DFT results

## clean (110)-oriented NiAl surface, surface Ni atom (bonded to H, 6 Al and 4 Ni; 0.2 Å below the adsorbate-free surface's top heavy atom; one of 2 alike) beside reacted SiH(NMe2)3 (split into C6H18N3Si (on Al and Ni) and H (on Ni)), coverage 1.08 per nm²
r²SCAN ΔSCF on r²SCAN+rVV10 geometries results
remark: its lab check passed, but had no case like this; other products may be lower
Ni 2p3/2 core-electron binding energy (CEBE) from E_F on a scale anchored to one measured line: 852.74 eV
Ni 2p3/2 binding energy shift relative to the substrate peak: -0.13 eV
Ni 2p3/2 CLS in the initial-state approximation, relative to the substrate peak: -0.17 eV
Ni 2p3/2 final-state shift vs. the substrate line: 0.04 eV

## clean NiSi(010) (Pnma setting, b the shortest axis), surface Ni atom (bonded to 4 Si, and to C of the adsorbate; 0.2 Å above the adsorbate-free surface's top heavy atom) beside intact adsorbed Mo(CO)6, coverage 0.89 per nm²
PBEsol ΔSCF on r²SCAN+rVV10 geometries results
remark: its lab check passed, but had no case like this; the thin slab distorts; the surface is metastable, as it has a lower form; its calibration, in a metal, may not carry over; at best metastable, as a reacted form is lower; a bond of the surface opens
Ni 2p3/2 core-electron binding energy (CEBE) from E_F on a scale anchored to one measured line: 853.63 eV